| crystal | space group | functional | volume per atom [Å³ per atom] |
|---|---|---|---|
| palladium tin phosphide PdSn₄P₂ | P2/m | r2SCAN+rVV10 | 24.9 |
| Y-Pt-Ga-Al compound YPtGa₂Al₄ | P4/mmm | DFT-r2SCAN | 18.2 |